LiBi₃S₅ (space group C2/m, monoclinic) by r²SCAN -> electron effective mass for density of states calculations 0.79 m₀, NC (300 K) 1.8e+19 per cm³, splitting between the lowest and second-lowest conduction bands 0.06 eV, effective mass of holes 0.84 m₀, hole DOS effective mass 1.6 m₀, valence band effective density of states Nv at 300 K 5.1e+19 per cm³